Simulation summary

| formula | case | functional | remark | total energy minus that of the polar form [meV per 8-atom cell] | magnitude of the potential step across it [V] | out-of-plane distance Δz between the two surface atomic planes [Å] |
|---|---|---|---|---|---|---|
| single-layer HfOF2 with the NbOI2-type structure | lowest form kept from a search in a 1×1 cell, on the polar form's lattice, space group Pmma | r2SCAN+rVV10 | not checked against measurements; it has no polar well; only roughly relaxed, and may have returned to the polar or another known form | -249.00 | 0.00 | 2.40 |